First-principles data

reaction Rh(Me-amd)(CO)2* → Rh(CH3NC(CH3)NCH2)(CO)2* + H* on Rh(111) precovered with 1.9 Me-amd per nm², 1.57 nm² cell, Me-amd: N,N'-dimethylacetamidinate by rev-vdW-DF2 -> r(C···H) of the scissile bond in the transition structure 1.59 angstrom, absolute value of the transition-state imaginary frequency, frozen slab 893 1/cm, net adsorbate charge at the transition state from Bader analysis -0.73 e, ZPE correction to E<sub>a</sub>,fwd -0.16 eV
reaction Ir(MeCp)* + O* → Ir(cyclo[C(CH2)CHCHCHCH])* + OH* on Ir(100) by rev-vdW-DF2 -> r(C···H) of the scissile bond in the transition structure 1.52 angstrom, d<sub>TS</sub>(H-O), forming bond 1.12 angstrom, absolute value of the transition-state imaginary frequency, frozen slab 944 1/cm, net adsorbate charge at the transition state from Bader analysis -0.32 e, ZPE correction to E<sub>a</sub>,fwd -0.15 eV